| crystal | theory | remark | result |
|---|---|---|---|
| Im-3m W(110) on I-43m Pd16S7(110) | r2SCAN+rVV10 | - | W$_{sep}$ 4.28 J m⁻²; shortest interatomic distance across the interface 2.47 Å; contact potential difference V$_{CPD}$ 0.18 eV |
| tetragonal WB(112)/tetragonal Sr$_{2}$TiO$_{4}$(001) stack | r2SCAN+rVV10 with HSE06 band edges | this method failed a lab check: a barrier's change between two metals on one substrate | n-type SBH 0.25 eV; p-type SBH 3.28 eV |